Calculated properties

According to DFT (PBEsol), Ru4ZrMg2Ge [P4/mmm, No. 123] has a density of states N(E) averaged over approximately E_F ± 0.2 eV of 0.956 states/eV per atom, a modulus of rigidity (Hill average) of 77.78 GPa, a modulus of elasticity (Hill average) of 203.9 GPa, a C11 of 284.0 GPa, a C12 of 109.2 GPa and a C13 of 141.9 GPa.